First-principles data

GGA-PBE run on IrSBr (space group F-43m) finished: magnetic moment = 0.00 μB/atom
GGA-PBE run on AgSnF8 (space group C2/m) finished: magnetic moment = 0.00 μB/atom
GGA-PBE run on O6Si2Ti (space group I4/mmm) finished: magnetic moment = 0.00 μB/atom
r2SCAN+rVV10 run on NbRhSn (space group F-43m) finished: magnetic moment = 0.00 μB/atom
GGA-PBE run on D019 ZrNi3 (space group P63/mmc) finished: magnetic moment = 0.00 μB/atom
r²SCAN run on Na3LiO2 (space group Ibam) finished: magnetic moment = 0.00 μB/atom
r2SCAN+U run on Mn2MoO6Zn (space group R3) finished: magnetic moment = 0.00 μB/atom
r2SCAN+rVV10 run on Mg(OH)2·H2O (space group P21) finished: magnetic moment = 0.00 μB/atom
r2SCAN+U run on FeGa2O4 (space group Imma) finished: magnetic moment = 0.00 μB/atom
GGA-PBE run on IK2O6Sc (space group Fm-3m) finished: magnetic moment = 0.00 μB/atom
r²SCAN run on CoGaGd (space group Pnma) finished: magnetic moment = 2.13 μB/atom
r²SCAN run on Sc2Si (space group Pnma) finished: magnetic moment = 0.61 μB/atom
r2SCAN+rVV10 run on I8InNb (space group Cmcm) finished: magnetic moment = 0.00 μB/atom
r2SCAN+rVV10 run on thorium(IV) nitride (space group R-3m) finished: magnetic moment = 0.00 μB/atom
r²SCAN run on MnNi4Sn (space group F-43m) finished: magnetic moment = 0.93 μB/atom
r²SCAN run on Ba3O9RaTa2 (space group P3) finished: magnetic moment = 0.00 μB/atom